Calculated properties

- Ga4Ti2Tb(1 0 1) surface (I4/mmm), d_slab = 4.2 Å: HSE electron work function 4.43 eV
- ordered W0.6Mo0.4(0 1 0) surface (Fmmm), d_slab = 8.9 Å: optB88-vdW electron work function 4.94 eV